Simulation summary

- Sr4Ru4O11 (Pm): r²SCAN net magnetic moment μ 0.42 μB per atom
- Tl6Hg3SeS2 (C2/m): r2SCAN+rVV10 electric field gradient Vzz at Se -5.10 ×10²¹ V/m², asymmetry parameter of the electric field gradient at Se 0.38, electric field gradient Vzz at S -2.08 ×10²¹ V/m², asymmetry parameter of the electric field gradient at S 0.06, S NQCC (absolute value) 3.49 MHz, highest NQR transition frequency for S 1.74 MHz
- Ga2Rh5HfY2 (P4/mbm): r²SCAN calculated band gap 0.00 eV
- YAg6Al4 (P-6m2): r²SCAN E_form -0.16 eV atom⁻¹